DFT results

[r2SCAN with semicore states] non-crystalline In–Ga–Zn oxide with [In]:[Ga]:[Zn] = 1:2:1, Ga atom (bonded to 4 O at 1.80 to 1.86 Å), quenched, defect-free, sample ID 1 (remark: such values missed their lab check; a learned potential made the glass): ⁷¹Ga quadrupolar coupling constant C_Q = -11.1 MHz
[r2SCAN+rVV10] epitaxial W film lattice-matched in plane to bare Ta-terminated θ-TaN(0001), overlayer coverage Θ = 1 monolayer (remark: the slab's magnetism may be an artefact): work function = 4.98 eV, shortest distance between the first layer and substrate Ta atoms = 2.68 Å, first-layer Bader charge per atom = -0.30 e, abs(ms) per atom in the topmost layer, Hirshfeld partitioning = 0.00 Bohr magnetons, d-band centre of the outermost atomic layer, referenced to the Fermi energy = 0.27 eV
[B3LYP-D4/C-PCM with 12 explicit outer waters] Ru(C2H2O2S)(H2O)4⁺ (aq), octahedral, doublet, ligand bound by 1 carboxyl O and 1 thiol S; ligand, in any protonation state: thioglycolate: average Ru–O(carboxyl) bond length = 2.052 Å, mean bond length from Ru to the ligand's thiol S = 2.249 Å, Ru–water bond distance (avg.) = 2.119 Å, no. of H-bonds donated to outer H₂O = 8, no. of H-bonds accepted from outer H₂O = 6
[HSE06 (partly with r2SCAN force constants) + T-matrix and Boltzmann transport] Ge, substitutional Al (Al_Ge), 1×10²⁰ cm⁻³ of defects in the -1 charge state, neglecting phonon-carrier scattering (remark: the same calculation in r2SCAN missed its lab check on dopants that give free carriers): phonon thermal conductivity at room temperature with the defect's mass mismatch but unchanged force constants = 59.9 W/(m·K), lattice thermal conductivity at room temperature with defect scattering from force-constant changes only = 59.1 W/(m·K)
[DD-RSH-CAM] B4C (Cm, no. 8), Zn interstitial (Zn_i): nearest-neighbour distance dNN of Zn (neighbour: B), charge +2 = 2.01 Å, nearest-neighbour distance dNN of Zn (neighbour: B), charge 0 = 1.95 Å, nearest-neighbour distance dNN of Zn (neighbour: B), charge -2 = 1.96 Å
[r2SCAN+rVV10//rev-vdW-DF2] AlH3I(a) → AlH3(a) + I(a) on the Al-terminated (001) face of θ-CuAl2 (remark: this method puts whole depositions too far uphill): reaction energy relative to isolated adsorbed species, without coadsorbate interactions = 0.10 eV
[r2SCAN] Pca2₁ Hf0.5Zr0.5O2 with 12.5% Te on the cation sites, mechanically free, single SQS configuration Hf14Zr14Te4O64, uniform polarization flip, spacer layers turn polar and polar layers turn into spacers (remark: not checked against measurements; another path to the same state is lower): activation barrier for ferroelectric switching = 78.1 meV per formula unit
[RPBE ΔSCF on r2SCAN+rVV10 geometries] clean (110) surface of molybdenum, N atom (in C8H24N4Ta; bonded to 2 C and Ta) of the adsorbed product of the step Ta(NMe2)5 → Ta(NMe2)4* + NMe2*, adsorbed at an areal density of 0.89/nm² (remark: its lab check passed, but had no case like this; the product may have lower forms; the hole is probably overscreened in this small cell; a charge-transfer final state, so the main line may lie higher): binding energy Eb of the nitrogen 1s level with respect to the Fermi energy after calibration to one experimental line = 398.59 eV
[LDA] tetragonal P42/nmc ZrO2 with Y substituting 6.25% of the cation sites and charge-compensating vacancies on 1.56% of the O sites, epitaxially strained to the (111) plane of the polar phase at -3% biaxial strain, in its own lowest-energy orientation, single Zr30Y2O63 SQS (remark: the same calculation in r2SCAN+rVV10 missed its lab check): orientationally averaged static dielectric constant, clamped cell = 30.8, out-of-plane static dielectric constant (constant strain, fourfold axis ~55° from the surface normal) = 36.5, lowest principal low-frequency permittivity at constant strain, electronic plus ionic = 21.9, intermediate principal component of the static permittivity tensor (clamped) = 29.7, highest principal component of the static clamped-strain permittivity = 40.9
[r2SCAN+rVV10 with HSE06 band edges] trigonal Te (P3121), interstitial C (remark: an unsure finite-size correction; a lower state may be missing; spin-orbit coupling matters here, and is left out; a charge may not be stable; this method missed its lab check): (2+/1+) charge transition level above the VBM = 0.16 eV, (2+/1+) charge transition level below the CBM = 0.45 eV, (1+/0) charge transition level above the VBM = 0.25 eV, (1+/0) charge transition level below the CBM = 0.36 eV, (0/1-) charge transition level above the VBM = 0.40 eV, (0/1-) charge transition level below the CBM = 0.21 eV
[r2SCAN with half a core hole] a-In2O3, O atom (neighbours In at 2.10 Å (which has 5 O), In at 2.21 Å (6 O), In at 2.21 Å (6 O); 2.48 Å from the defect) at an O vacancy (charge +2; the missing O was bonded to 3 In; nearest metals In at 2.5 Å, In at 2.7 Å, In at 2.8 Å, In at 2.9 Å and In at 3.6 Å), convolved with a 1 eV broadening function, energies calibrated on the observed peak of ZnO (remark: such values missed their lab check; a learned potential made the glass): oxygen K-edge photoabsorption onset (defined by σ reaching 0.25 Mb) = 530.34 eV, normalized first moment of the O K-edge XAS spectrum over 528–548 eV = 538.08 eV, energy of the 1st of 3 peaks in the oxygen K-edge X-ray absorption spectrum = 533.2 eV, E_peak (O K-edge XAS, 2nd of 3 peaks) = 538.5 eV, O K-edge XANES peak position (peak 3 of 3) = 541.4 eV
[transition-state theory on optB88-vdW//r2SCAN+rVV10 (no better than guessing on published processes)] bare TiN(100) against amorphous SiO2 terminated by 4.1 OH per nm², initial uptake of MoCl5 after the inhibitor bis(dimethylamino)dimethylsilane (100 Pa; a full layer wherever it stays), at 10 Pa precursor (remark: r2SCAN+rVV10 missed its lab check on sticking probabilities; first steps on ideal surfaces, not a film's selectivity; one patch of a glass that a learned potential made; the slab has a lower form; this approach missed its lab check on selectivity): decimal log of the ratio of uptake rates on TiN(100) and on SiO2 at 250 °C = 6.6
[optB88-vdW//r2SCAN+rVV10] bare ruthenium(0001), reaction HfCp(NMe2)3 → C11H22HfN3* + H* (by C-H scission; HfCp(NMe2)3 = (cyclopentadienyl)tris(dimethylamido)hafnium) at a full inhibitor layer of CF3COOH (bound by CF3COOH → C2O2F3* + ½ H2; 6.3 per nm²), less one molecule per cell,, slab cell with a surface area of 1.57 nm² (remark: not checked against measurements; the adsorbed precursor is ionized, so this holds only at about one per cell): transition-state energy relative to the adsorbed state = 1.77 eV
[PBEsol] Ti3B4 (Immm, no. 71), r2SCAN-relaxed structure, a < b < c: ρλ along the a axis at constant λ = 8.60 ×10⁻¹⁶ Ω m², b-axis ρ₀λ figure of merit in the constant-mean-free-path approximation = 19.0 ×10⁻¹⁶ Ω m², ρλ along the c axis at constant λ = 21.1 ×10⁻¹⁶ Ω m², ratio λ/⟨σ⟩ of mean free path to direction-averaged conductivity (constant λ) = 13.9 ×10⁻¹⁶ Ω m²
[HISS + one-dimensional multiphonon theory with HSE06 coupling] GaN, H–As defect pair (H_i–As_N), spin state with total moment 1 μB for defect charge 0 and 0 μB for defect charge -1, metastable form of the defect at charge 0 (remark: one charge is never the lowest (negative U); such values missed their lab check badly, and real capture can be far faster): electron capture cross-section σn at room temperature via direct multiphonon emission, defect charge q = 0 before capture = 4.7e-16 cm²
[DD-PBE0 on HSE06 geometries] 4H-SiC (P63mc), As on Si's site next to a vacancy of C, 4H polytype, charge +2, spin 1/2, on the hexagonal site of C and the hexagonal site of Si, about C3v symmetry, nucleus: C with 4 Si at 1.84 to 1.91 Å, 4.74 Å from the atom with the most spin, mean of 3 alike: isotropic ¹³C hyperfine coupling constant = 8.89 MHz, dipolar ¹³C hyperfine coupling constant T (A∥ = a_iso + 2T) = 3.23 MHz, Voronoi atomic spin population ρ = 0.032 electrons
[HSE06] an O vacancy with added N near the interface of orthorhombic Hf0.5Zr0.5O2(100) on amorphous SiO2, 0.7 Å into the orthorhombic Hf0.5Zr0.5O2 from interface 1 (remark: one site in one model): net spin magnetic moment in charge state +1 = 0.00 Bohr magnetons, shortest interatomic distance from the N atom to a bonded neighbour, O, charge state +1 = 1.492 Å, IAO charge on the nitrogen atom (q = +1) = -0.54 e
[r2SCAN on r2SCAN+rVV10 geometries] a free-standing (-111) film of 5 cation layers cut from monoclinic (P21/c) HfO2, with 4 × (O replaced by NH) on each face per 44 Å² cell (remark: not checked against measurements): surface energy (mean of both faces, relative to the crystal and free NH3 and H2O at 0 K) = 2.96 J/m², energy with respect to the bulk monoclinic (P21/c) phase and isolated NH3 and H2O molecules at 0 K = 805.0 meV per cation, ΔE per O → NH substitution vs. the bare slab (NH3 in, H2O out, negative if favorable) = 1.154 eV
[optB88-vdW//rev-vdW-DF2] Ni(CH3N(CH3)CH2CHN(CH3)CH3)* → Ni* + CH3N(CH3)CH2CHN(CH3)CH3* on the Si-terminated NiSi2(111) surface (remark: this method puts whole depositions too far uphill): reaction energy relative to isolated adsorbed species, without coadsorbate interactions = 0.24 eV
[CCSD(T)//PBE0-D3(BJ)] gas-phase reaction MgFCl → MgCl + F (remark: not checked against measurements): enthalpy of bond dissociation at 298 K = 579.9 kJ/mol
[PBEsol on HSE06 geometries] monoclinic ZrO2, O–H defect pair (O_i–H_i), charge 0, spin 1/2, about C1 symmetry, nucleus: Zr with 7 O at 2.04 to 2.30 Å, 2.22 Å from the atom with the most spin (remark: this charge is never the stable one): ⁹¹Zr quadrupole coupling constant CQ = -34.6 MHz, Voronoi atomic spin population ρ = -0.010 electrons
[HSE06+rVV10 on r2SCAN+rVV10 geometries] single Zn atom on unsupported graphene with a six-carbon hole (one ring) functionalized with F, one per rim atom on all 6 rim atoms (remark: not checked against measurements; a trap on the path costs more to leave): activation energy for penetration of the sheet from the site where it lands = 3.42 eV
[transition-state theory on ωB97M(2)//PBE0-D3(BJ)] gas-phase reaction HfEt4 + H2O → HfEt3(OH) + C2H6 (remark: not checked against measurements; the reactants first form a complex; the barrier from the reactants' complex may be much higher): log10(k′/s⁻¹), with k′ the pseudo-first-order rate constant at 100 Pa co-reactant and 200 °C = 3.2, log10(k′/s⁻¹), with k′ the pseudo-first-order rate constant at 100 Pa co-reactant and 300 °C = 2.9, log10(k′/s⁻¹), with k′ the pseudo-first-order rate constant at 100 Pa co-reactant and 400 °C = 2.8
[HSE06 on r2SCAN geometries] amorphous InGaZnO4 of low density (5.53 g/cm³), Zn atom (bonded to 4 O; 3.32 Å from the defect) at an O vacancy holding two H (charge 0; as two H on metals; the missing O was bonded to 1 Ga and 2 Zn; nearest metals Zn at 1.7 Å, Ga at 2.2 Å, Zn at 2.6 Å, Zn at 3.3 Å and Ga at 3.7 Å) (remark: such values missed their lab check; a learned potential made the glass; includes a lasting rearrangement of the glass): C_Q (e²qQ/h) of ⁶⁷Zn = 28.7 MHz